DFT results

Q: What does r2SCAN meta-GGA give for TiSc23Y8O48 [P2, No. 3] (remark: the magnetic order is undecided)?
A: The maximum on-site magnetic moment is 0.65 Bohr magnetons, the spontaneous magnetization is 0.01 T and the energy change from FM to the most stable non-FM ordering is 0.0 meV per magnetic atom.